First-principles data

LiBC [P63/mmc], (11-20) face, thickness t = 5.5 Å
functional: vdW-DF-cx
ionization energy: 4.2 eV

La2AuP2O [C2/m], (110) face, thickness t = 4.0 Å
functional: DFT-HSE06
ionization energy: 4.5 eV

ScBiS3 [P21/m], (100) face, thickness t = 18.3 Å
functional: optB86b-vdW
ionization energy: 6.6 eV

Na5H4F [C2/m], (110) face, thickness t = 9.5 Å
functional: DFT-PBEsol
ionization energy: 4.1 eV

HfSnGe2O8 [Imm2], (010) surface, 9.9 Å film
functional: r2SCAN+D3(BJ)
ionization energy: 7.3 eV

TlAuI6 [C2/m], (010) face, thickness t = 11.2 Å
functional: DFT-PBEsol
ionization energy: 5.8 eV

RaAg2SnS4 [I222], (010) surface, 3.6 Å film
functional: DFT-r2SCAN
ionization energy: 5.9 eV

HfSe3 [P21/m], 2D form, 2 ML
functional: r2SCAN+D3(BJ)
ionization energy: 5.6 eV